Simulation summary

SiO$_2$(101) (α-cristobalite, single SiOH: 4.9 nm⁻²), O atom (in C5H5MgO3; bonded to 2 O) of the adsorbed product of the step O-Mg(C5H5)* + O3 → O-Mg(C5H5O3)* (earlier: MgCp2 binds at O-H and loses Cp as CpH), adsorbed at an areal density of 0.61/nm²
functional: r2SCAN ΔSCF on r2SCAN+rVV10 geometries
remark: its lab check passed, but had no case like this; the product may have lower forms
initial-state part of the O 1s shift (relative to the substrate's own line): 2.21 eV

(0001) face of hexagonal-phase La$_2$O$_3$ after hydroxylation, with OH at an areal density of 10.0 nm⁻², surface O atom (bonded to H and 2 La, and to Al of the adsorbate; donating an H bond to O; 0.1 Å above the adsorbate-free surface's top heavy atom) beside the adsorbed product of the step O-AlMe2* + H2O → O-AlMe(OH)* + CH4 (earlier: AlMe3 monomer binds at O-H and loses Me as CH4), adsorbed at an areal density of 0.83/nm²
functional: r2SCAN ΔSCF on r2SCAN+rVV10 geometries
remark: its lab check passed, but had no case like this; one of several forms of this termination; the surface is metastable, as it has a lower form; the substrate's O line converged slowly; the product may have lower forms
initial-state part of the O 1s shift (relative to the substrate's own line): 1.63 eV